Simulation summary

Calculations on tetragonal FePt3Sc2Si4 [P-4m2, #115] with r2SCAN+SOC yield a Sc orbital magnetic moment (spin quantization axis along b) of -0.006 Bohr magnetons. Calculations on triclinic MgO12V5 [P1, #1] with r2SCAN+U yield an rms vibrational amplitude of magnesium along a single axis at T = 0 K of 0.054 Å, an rms vibrational amplitude of vanadium along a single axis at T = 0 K of 0.041 Å and an rms vibrational amplitude of oxygen along a single axis at T = 0 K of 0.064 Å. Calculations on the InAlAs2(110)–Yb interface with DFT-r2SCAN yield a specific interface energy γ_i of -2.97 J m-2. Calculations on orthorhombic BiGaS3 [Ama2, #40] with HSE06+SOC yield an intrinsic conductivity normalised by the relaxation time τ at 900 K of 3.7e-05 ×10¹⁸ per Ω m s. Calculations on NiPdPtCu [I-4m2] with r2SCAN+SOC yield a m_L(Cu) with spins along the a direction of -0.004 Bohr magnetons. Calculations on tetragonal Br4GeRb2 [I4/mmm, #139] with r2SCAN+rVV10 shifted to the HSE06 gap yield an optical absorption edge at 10 μm⁻¹ (direct transitions only) of 1.95 eV. Calculations on tetragonal AgCuHgS4Sn [I-4, #82] with DFT-r2SCAN yield a mercury electric field gradient (V_zz) of 8.18 ×10²¹ V/m², an EFG asymmetry parameter η at the Hg site of 0.00, an abs(C_Q) for Hg of 76.5 MHz and a highest zero-field quadrupole resonance frequency of the Hg nuclei of 38.3 MHz. With r2SCAN+rVV10, we obtain for orthorhombic HgLaRbSe3 [Cmcm, #63] a mercury electric field gradient (V_zz) of -19.8 ×10²¹ V/m², an EFG asymmetry parameter η at the Hg site of 0.26, an abs(C_Q) for Hg of 185 MHz and a highest zero-field quadrupole resonance frequency of the Hg nuclei of 93.7 MHz. Calculations on the Mössbauer hyperfine parameters of 197Au in hexagonal AlAuC2Hf4 [P-6m2, #187] with DFT-r2SCAN yield a nuclear quadrupole splitting of Au of -4.37 mm/s, a gold electric field gradient (V_zz) of -41.2 ×10²¹ V/m² and an EFG asymmetry parameter η at the Au site of 0.00. With HSE06+SOC, we obtain for monoclinic lanthanum disulfide a σ/τ in the direction of maximum conductivity at zero doping and T = 600 K of 2.5e-05 ×10¹⁸ per Ω m s and a σ_2/τ (undoped, 600 K) of 2e-05 ×10¹⁸ per Ω m s. With r2SCAN+SOC, we obtain for fibrous red P [P-1] a σ/τ in the direction of maximum conductivity at zero doping and T = 900 K of 0.00017 ×10¹⁸ per Ω m s. With r2SCAN+SOC, we obtain for conduction electrons in rhombohedral Bi3SbTe6 [R-3m, #166] (remark: The undoped crystal's own electrons and holes change the coefficient by 10 μV/K or more up to 10¹⁹ per cm³ at 300 K, up to 10¹⁹ at 600 K and up to 10²⁰ at 900 K, and the second set's often at heavier doping and lower temperature too. Those values, of which some even have their sign reversed, hang on the gap, and on giving electrons and holes the same relaxation time. r2SCAN usually makes a gap too narrow. HSE06 gives these bands a gap of 0.12 eV) a Seebeck coefficient S at T = 900 K and doping concentration 1e+18 cm⁻³ of 10 μV/K and a Seebeck coefficient S at T = 900 K and doping concentration 1e+19 cm⁻³ of -8 μV/K. Calculations on Fe2RuSi [P4mm] with r2SCAN+SOC yield a magnetic anisotropy constant K of 1.36 MJ/m³ and a magnetic anisotropy ΔE of 0.20 meV per magnetic atom. With r2SCAN+U with HSE06's shift, we obtain for a-Si0.58Zn0.27La0.15O1.65 (remark: a learned potential made the glass) a theoretical optical gap E_opt from Tauc extrapolation of 5.545 eV and a real part of the refractive index at 633 nm of 1.696. Calculations on monoclinic FO2Sb [Cc, #9] with DFT-r2SCAN yield a vibrational entropy at 50 K of 3.6 J/(mol K). With r2SCAN+SOC, we obtain for tetragonal FePt6Sn [P4/mmm, #123] an orbital contribution to the Fe magnetic moment with spins oriented along the c axis of 0.046 Bohr magnetons and a Fe orbital magnetic moment (spin quantization axis along b) of 0.055 Bohr magnetons. With r2SCAN+SOC, we obtain for tetragonal FeMnScSi2 [I-4m2, #119] a magnetic anisotropy constant K of 0.96 MJ/m³, a magnetic anisotropy ΔE of 0.22 meV per magnetic atom, a magnetic anisotropy field H_K of 3.6 T, a magnetic hardness parameter √(K/(μ₀M_s²)) of 1.61 and a BH_max limit of 92 kJ/m³. Calculations on tetragonal Fe2PdTa [P4/mmm, #123] with r2SCAN+SOC yield an orbital contribution to the Fe magnetic moment with spins oriented along the c axis of 0.056 Bohr magnetons and a m_L(Pd) with spins along the a direction of 0.002 Bohr magnetons. Calculations on YbTaRu2 [P4/mmm] with DFT-r2SCAN yield an Yb-5d N(E_F) per eV per Yb atom of 0.22, an Yb-4f N(E_F) per eV per Yb atom of 3.25, a Ta-5d N(E_F) per eV per Ta atom of 0.16 and a Ru-4d N(E_F) per eV per Ru atom of 0.26. Calculations on Sr2Cu2CoO2Se2 [I4/mmm] with DFT-r2SCAN yield a theoretical E_gap of 1.29 eV. Calculations on Fe on Ga's site in β-Ga2O3 [C2/m] (site 4i at 0.34 0 0.19, in the growth that favours it most) with r2SCAN with HSE06 band edges yield a formation energy with the Fermi level at midgap of 0.28 eV. Calculations on Ag2HgGeSeS3 [Cm] with DFT-r2SCAN yield a mercury electric field gradient (V_zz) of 17.2 ×10²¹ V/m², an EFG asymmetry parameter η at the Hg site of 0.34, an abs(C_Q) for Hg of 161 MHz and a highest zero-field quadrupole resonance frequency of the Hg nuclei of 82.3 MHz. Calculations on holes in K3LuV2O8 [P-3m1] with HSE06+SOC yield a maximum S²σ/τ at 300 K of 24 ×10¹⁰ W/(m K² s), a maximum S²σ/τ at 600 K of 31 ×10¹⁰ W/(m K² s) and a maximum S²σ/τ at 900 K of 31 ×10¹⁰ W/(m K² s). Calculations on orthorhombic Au2Ba6Ga [Fmmm, #69] with r2SCAN+rVV10 yield a Ba-5d N(E_F) per eV per Ba atom of 0.74, an Au-5d N(E_F) per eV per Au atom of 0.052, a Ga-4s N(E_F) per eV per Ga atom of 0.027 and a Ga-4p N(E_F) per eV per Ga atom of 0.60.